Computed values

Task: estimate the r2SCAN+rVV10 result for the (001) surface plane of Sr3AlSb2P (Cmce).
Answer: surface energy per unit area 0.49 J m-2

Task: estimate the r2SCAN result for the (101) surface plane of MgIr2O6 (P42/mnm).
Answer: surface energy per unit area 1.72 J m-2

Task: estimate the the study of doping limits (r2SCAN, against HSE06's band edges) result for Rb2O2 (P-62m).
Answer: p-type pinning energy relative to the VBM -0.05 eV and n-type Fermi-level pinning position below the conduction band edge 1.68 eV

Task: estimate the r2SCAN result for Ni8SiSe15 (Cm).
Answer: mass density 6.36 g/cm^3, formation energy with respect to competing phases 73 meV per atom and energy of cohesion 3.62 eV atom⁻¹

Q: What does r2SCAN give for KCoO2 (P4/nmm)?
A: The E_f is -1.46 eV atom⁻¹.

Task: estimate the RPBE result for the (010) surface plane of La2Si3 (Cmcm).
Answer: DFT-RPBE adsorption energy E_ads of N -0.87 eV

Task: estimate the r2SCAN result for Sr2MnTiO6 (P4/mmm).
Answer: volume 11.4 Å³/atom

Task: estimate the r2SCAN result for the (311) surface plane of ScNi4Sn (F-43m) (nonmagnetic calculation).
Answer: surface energy per unit area 1.83 J m-2